First-principles data

At the r2SCAN level, orthorhombic TaVGa [No. 74] shows a Ta d-orbital PDOS at EF of 0.745 per eV per Ta atom.